compound; symmetry; theory; density of states within about 0.4 eV of the Fermi level [states/eV per atom]
tetragonal LaAg2Pb2; I4/mmm, tetragonal; PBEsol; 0.352
trigonal Au2In3; P-3m1, trigonal; LDA (VWN); 0.376